DFT results

We ran MACE-MPA-0 (machine-learned potential) on ordered Hf₀.₅Zr₀.₅O₂ [Pmn2₁, No. 31] and found that its mixing energy relative to HfO₂ and ZrO₂ in the Pnma structure is -0.590 meV per atom.